At the SOGGA level, Ta6Ag3Au in Amm2, No. 38 shows an atomic volume of 17.0 Å³ per atom.
According to HSE06, SrNi2Si in R-3m, No. 166 (remark: without LO-TO splitting) has a highest-frequency Γ mode without LO–TO splitting of 354 cm-1.
At the PET-MAD-S 1.6 (machine-learned potential) level, Li2Ga in Cmcm, No. 63 (ε = +2% along [010], all other strain components zero) shows an elastic strain energy of 0.853 meV atom⁻¹ and a longitudinal stress in uniaxial tension (+) or compression (−) of 0.855 GPa.
At the LDA level, Ru2CuAl in Pmmm, No. 47 shows a DOS near EF (about ±0.2 eV) of 1.304 states/eV per atom and a mean Fermi velocity ⟨vF⟩ of 3.364 10⁵ m/s.
According to evGW0@r²SCAN, NaLiTeO4 in I-4, No. 82 (uniaxial strain ∥ [110]: +1.6%) has a calculated energy gap of 6.79 eV.
At the rMS-RPBEl level, MgPb2Sn2Se5 in R3m shows an E_f of -0.53 eV/atom.
At the GGA-PBEsol level, η-AuSn4 in Ccce, No. 68 (+1.6% biaxial strain in (010), no Poisson relaxation) shows a lowest optical phonon frequency at Γ (imaginary shown as negative) of 29.38 cm-1.
At the PET-MAD-S 1.6 (machine-learned potential) level, HfSnGe2O8 in I-4, No. 82 shows a Voigt–Reuss–Hill shear modulus of 81.68 GPa, an E_VRH of 217.8 GPa, an elastic stiffness c11 of 414.8 GPa, an elastic stiffness c12 of 186.4 GPa, an elastic stiffness c13 of 133.1 GPa and an elastic stiffness c33 of 281.4 GPa.